| Crystal | Symmetry | Functional | Volume [Å³ per atom] |
|---|---|---|---|
| HfZrTi2O8 | No. 38 | MACE-MPA-0 (machine-learned potential) | 10.9 |
| Pb3Zn3S2Se4 | No. 99 | PET-MAD-S 1.6 (machine-learned potential) | 24.5 |